Calculated properties

compound; system; method; remark; result
Ga-Zn-O in the amorphous phase (Ga:Zn at. ratio 5:1); Zn atom (bonded to 4 O at 1.90 to 2.10 Å), quenched, defect-free, sample ID 1; HSE06 on r2SCAN geometries; "such values missed their lab check; a learned potential made the glass"; quadrupole coupling C_Q of ⁶⁷Zn 27.4 MHz
homoepitaxial Cu adatom at a close-packed step of Cu(100), Ti solute atoms sitting in every other site of the step edge; -; RPBE; the added element's arrangement is assumed; energy at the step's foot relative to the terrace -0.429 eV